DFT results

1. bare Ge(100) in the p(2×2) buckled-dimer reconstruction, surface Ge atom (bonded to 3 Ge, and to Cl of the adsorbate; 0.5 Å below the adsorbate-free surface's top heavy atom) beside reacted PCl3 (split into Cl2P (on Ge) and Cl (on Ge)), θ = 0.78 nm⁻²: r2SCAN ΔSCF on r2SCAN+rVV10 geometries (remark: its lab check passed, but had no case like this; a 3p hole stands in for the 3d one; other products may be lower) Ge 3d5/2 core ionization energy (relative to the vacuum level of the surface with no adsorbate, calibrated using one experimental peak) 34.27 eV, XPS chemical shift of Ge 3d5/2 from the substrate component 0.47 eV, Ge 3d5/2 initial-state shift vs. the substrate line 0.28 eV, final-state (screening) contribution to the Ge 3d5/2 binding energy shift from the substrate line 0.19 eV